formula, space group, method, volume per atom [Å3/atom]
CoRh5Ir2, I4/mmm, DFT (r2SCAN), 13.6
NaV₂Cl₈, No. 12, r2SCAN+U+rVV10, 28.0
Fe₂Pt, No. 12, DFT (r2SCAN), 13.2
Ag2(BF4)F2, Pmc21, DFT (r2SCAN), 14.8
Zr₃Pd₂PtZn₃, No. 189, DFT (r2SCAN), 17.3
La8MgAg2, C2/m, DFT (r2SCAN), 32.8
BaAg₂RuF₈, No. 10, DFT (r2SCAN), 15.7
TiAgB, No. 166, DFT (r2SCAN), 13.2
LiAgNp₂O₂Te₂, No. 115, DFT (r2SCAN), 21.0
KCu₂TcCl₈, No. 2, r2SCAN+rVV10, 24.5
CsKCoI4, P21/m, r2SCAN+U+rVV10, 42.2
Tl₃OBr, No. 194, r2SCAN+rVV10, 26.5